First-principles data

ScHf5N4 (No. 12), dilute Ir solute / r²SCAN / iridium heat of solution 1.48 eV / enthalpy of solution of Ir at saturation 3.82 eV / change in supercell volume due to one Ir atom -0.3 Å3